Computed values

Compound & Space group & System & Functional & Remark & Result \\
\hline
α-Si3N4 & P31c & cerium at the silicon position, 6c Wyckoff site, 4 N neighbors at an average of 1.74 Å, chemical potentials referenced to the elemental phases (Δμ_i = 0) & r²SCAN with HSE06 band edges & not converged with the cell's size; not checked against measurements & formation energy (E_F = E_g/2) 2.71 eV; equilibrium charge state for a mid-gap Fermi level -1 e \\
As2Se3 & C2/m & chromium at the arsenic position, 4i lattice site bonded to 6 Se, mean bond length 2.68 Å, formation energies referenced to the elements in their standard phases & r²SCAN+rVV10 with HSE06 band edges & not checked against measurements & formation energy (E_F = E_g/2) -1.98 eV; equilibrium charge state for a mid-gap Fermi level 0.00 e \\
anatase (TiO2) & - & magnesium at an interstitial site, μ_i = μ_i(pure element) for every species & rev-vdW-DF2 with HSE06 band edges & a lower state may be missing; not checked against measurements & formation energy (E_F = E_g/2) -4.50 eV; equilibrium charge state for a mid-gap Fermi level 2 e \\
GaAs & - & tin at the gallium position, μ_i = μ_i(pure element) for every species & r²SCAN with HSE06 band edges & not checked against measurements & formation energy (E_F = E_g/2) 1.03 eV; equilibrium charge state for a mid-gap Fermi level 1 e \\
diamond-cubic Ge & Fd-3m & B on Ge's site, with the pure elements as reservoirs & rev-vdW-DF2 with HSE06 band edges & an unsure finite-size correction; not checked against measurements & formation energy (E_F = E_g/2) 0.36 eV; equilibrium charge state for a mid-gap Fermi level -1 e \\
C-type Dy2O3 & - & arsenic at the oxygen position, μ_i = μ_i(pure element) for every species & r²SCAN with HSE06 band edges & the guest's 4f shell is frozen; not checked against measurements & formation energy (E_F = E_g/2) 7.24 eV; equilibrium charge state for a mid-gap Fermi level 1 e \\
4H-SiC & - & lithium at the carbon position, 2a site, 4-fold coordinated by Si, average neighbour distance 1.89 Å, with elemental reservoirs & HSE06 & not checked against measurements & formation energy (E_F = E_g/2) 6.04 eV; equilibrium charge state for a mid-gap Fermi level 1 e; formation energy at the VBM for charge state +3 1.69 eV; formation energy at the VBM for charge state +2 3.02 eV; formation energy at the VBM for charge state +1 4.47 eV; formation energy at the VBM for charge state 0 6.50 eV \\
cubic SrTiO3 & Pm-3m & In on Ti's site, with the pure elements as reservoirs & r²SCAN with HSE06 band edges & not checked against measurements & formation energy (E_F = E_g/2) 6.26 eV; equilibrium charge state for a mid-gap Fermi level -1 e \\
rhombohedral GeTe & - & carbon at the tellurium position, μ_i = μ_i(pure element) for every species & rev-vdW-DF2 with HSE06 band edges & not checked against measurements & formation energy (E_F = E_g/2) 2.89 eV; equilibrium charge state for a mid-gap Fermi level -2 e \\
CaF2 & Fm-3m & Mg on Ca's site, with the pure elements as reservoirs & HSE06 & not checked against measurements & formation energy (E_F = E_g/2) 2.03 eV; equilibrium charge state for a mid-gap Fermi level 0.00 e; formation energy at the VBM for charge state 0 2.03 eV; formation energy at the VBM for charge state -2 20.51 eV \\
wurtzite CdS & P63mc & interstitial H, with the pure elements as reservoirs & rev-vdW-DF2 with HSE06 band edges & not checked against measurements & formation energy (E_F = E_g/2) 0.59 eV; equilibrium charge state for a mid-gap Fermi level 1 e \\
Al7BN8 & Cm & titanium at the aluminum position, ordered alloy, Wyckoff position 4b coordinated by 4 N atoms at 1.90 Å on average, using elemental reservoirs & rev-vdW-DF2 with HSE06 band edges & not checked against measurements & formation energy (E_F = E_g/2) 0.38 eV; equilibrium charge state for a mid-gap Fermi level 1 e \\